Within r2SCAN, a Zn-on-B substitution in zinc-blende boron arsenide (charge state -1) is found to have a Zn off-site displacement Δr of 0.00 angstrom.
Within r2SCAN, Zn_Ga in gallium(III) nitride (charge state -1) is found to have a Zn off-site displacement Δr of 0.01 angstrom.